Simulation summary

clean GaSb(110) surface, reaction P (adatom) + Sb (top layer) → P (top layer) + Sb (adatom) (incorporation of an adatom), 1.58 nm² slab cell by r2SCAN+rVV10 => q_Bader(P adatom) -0.70 e
rocksalt lead(II) selenide, phosphorus replacing lead by r2SCAN+rVV10 => phosphorus Bader net charge at a total defect charge of +1 0.44 e